r2SCAN+rVV10 run on P-6m2 MoC(10-10) on Pbam PbZrO3(001) (remark: this method failed a lab check: work of separation) finished: ideal work of separation (W_sep) = 1.46 J/m^2